DFT results

[rSCAN] SnSi3CGe3 in Pmm2, -2.4% biaxial strain in the (001) plane: density of states within about 0.2 eV of the Fermi energy = 0.108 states/eV per atom